Calculated properties

Hf3Pd2Al3 (No. 189) by r²SCAN => DOS within ~0.2 eV of E_F 0.532 states/eV per atom
Cu2SnO4 (C2/m) by PBEsol+SOC => DOS within ~0.2 eV of E_F 0.400 states/eV per atom, maximum spin magnetic moment on a single atom 0.578 μ_B, largest orbital moment magnitude on any atom 0.075 μ_B
Cr3Si-type triniobium aluminide by r²SCAN+D3(BJ)-ATM => DOS within ~0.2 eV of E_F 1.473 states/eV per atom
Rb3RhO4 (No. 139), -3% uniaxial strain along [100] by v2-sregTM => DOS within ~0.2 eV of E_F 0.336 states/eV per atom, spin polarization P close to the Fermi level 99.40 %, maximum spin magnetic moment on a single atom 0.913 μ_B
LaZnIn (No. 186) by HSE => DOS within ~0.2 eV of E_F 0.104 states/eV per atom
Mo3Pt2 (No. 194) by vdW-DF-C09 => DOS within ~0.2 eV of E_F 1.283 states/eV per atom
TaAsS (No. 129) by r²SCAN => DOS within ~0.2 eV of E_F 0.664 states/eV per atom
YSiGe (No. 194) by r²SCAN (remark: doubtful) => DOS within ~0.2 eV of E_F 0.477 states/eV per atom
CaSi2 (calcium disilicide) (No. 141) by HSE => DOS within ~0.2 eV of E_F 0.220 states/eV per atom
Au2InSn (No. 59), started as P21/m by GGA-PBEsol => DOS within ~0.2 eV of E_F 0.324 states/eV per atom, energy per atom referenced to the Pmmn structure 0.00 meV per atom
TaGeW2Si2 (No. 38), at 15 GPa by HSEsol => DOS within ~0.2 eV of E_F 0.426 states/eV per atom
Zr6GaP2 (No. 189), -1.5% biaxial strain in the (0001) plane by r²SCAN+D3(BJ)-ATM+SOC => DOS within ~0.2 eV of E_F 0.344 states/eV per atom, strain energy 7.292 meV per atom, half-trace of the in-plane stress tensor (compression negative) -4.067 GPa
Au3Cu (I4/mmm) by WC => DOS within ~0.2 eV of E_F 0.275 states/eV per atom, mean magnitude of the group velocity on the Fermi surface 11.32 10⁵ m/s, energy per atom referenced to the Pm-3m structure 5.15 meV per atom
Ti4MnPd3 (P4/mmm) by HSE (remark: doubtful: the cells may be in different spin or electronic states, so their differences needn't come from the stated change) => DOS within ~0.2 eV of E_F 0.758 states/eV per atom
SrTiH4 (No. 166), at 8 GPa by WC => DOS within ~0.2 eV of E_F 0.329 states/eV per atom
Sr2SnBi2 (No. 71) by GGA-PBEsol => DOS within ~0.2 eV of E_F 0.429 states/eV per atom